Computed values

Compound  Case  Theory  Remark  Hf 4f7/2 BE shift from the substrate signal [eV]  Initial-state contribution to the Hf 4f7/2 core-level shift relative to the substrate peak [eV]  Final-state contribution to the Hf 4f7/2 core-level shift relative to the substrate peak [eV]
bare monoclinic HfO2(001)  surface Hf atom (bonded to 5 O and H, and to Si of the adsorbate; 0.9 Å below the adsorbate-free surface's top heavy atom) beside intact adsorbed SiHMe3, coverage 0.95 per nm²  r2SCAN ΔSCF on r2SCAN+rVV10 geometries  its lab check passed, but had no case like this; the surface is metastable, as it has a lower form; at best metastable, as a reacted form is lower; less sure for a transition metal in a compound  0.00  -0.07  0.07